Simulation summary

Within MACE-MPA-0 (machine-learned potential), Ni3W (space group P63/mmc) is found to have an E_f of -0.05 eV atom⁻¹. Within LDA, O6Si2Ti (space group P-31m) is found to have a calculated bandgap energy of 2.26 eV. AuIn6Pd3Pt2 (space group Immm) was studied in r²SCAN, where its E_f equals -0.48 eV atom⁻¹. Mg5OSe4 (space group I-4m2) was studied in HSE06, where its calculated bandgap energy equals 3.63 eV. C2SSeV4 (space group P-6m2) was studied in HSE06, where its E_f equals -0.78 eV atom⁻¹. O8P2SrTa (space group C2/m) (cell parameters taken from SrVP2O8) was studied in HSE06, where its electronic DOS in a window of about ±0.4 eV centered on the Fermi energy equals 0.170 states/eV per atom. Within MACE-MPA-0 (machine-learned potential), ScNbRuFe (space group F-43m) is found to have a bulk modulus of 186 GPa. Within HSE06, Au2GeSnSr (space group Imm2) is found to have a V/N of 23.0 Å3/atom. Within GGA-PBEsol, CoRuSc4 (space group I422) is found to have an E_f of -0.34 eV atom⁻¹. Al2BGa2N5 (space group Imm2) was studied in TASK, where its harmonic mean of the directional hole effective masses equals 0.704 mₑ. SrCaBi2B2S8 (space group Cm) was studied in PET-OMAD-S (machine-learned potential) (remark: doubtful: it relaxed to a cell whose proportions differ from the given one's by over 8%), where its bulk modulus equals 21 GPa. Within HSE06, CoW (space group Pm-3m) (cell parameters taken from CoFe) (remark: without LO-TO splitting) is found to have a top zone-centre optical mode of 301 cm⁻¹.